DFT results

transition-state theory on RPBE//r²SCAN+rVV10 run on hydroxylated α-cristobalite SiO₂(101) with 4.9 single silanols per nm², reaction O-W(NtBu)2(NMe2)* + O3 → O-W(NtBu)2(NMeCH2-OOOH)* (oxidant's insertion; following O-H* + W(NtBu)2(NMe2)2 → O-W(NtBu)2(NMe2)* + HNMe2; the grafted W is bonded to one O of the surface), periodic surface cell, 1.63 nm² (remark: not checked against measurements; a higher saddle may lie on the way; a lower path may exist; one determinant describes ozone poorly) finished: log10 of the rate of crossing the barrier in s⁻¹ (from the gas at 1 Torr, per free site, 100 °C) = 0.1, log10 of the rate of crossing the barrier in s⁻¹ (from the gas at 1 Torr, per free site, 200 °C) = 0.4, log10 of the rate of crossing the barrier in s⁻¹ (from the gas at 1 Torr, per free site, 300 °C) = 0.6, log10 of the rate of crossing the barrier in s⁻¹ (from the gas at 1 Torr, per free site, 400 °C) = 0.8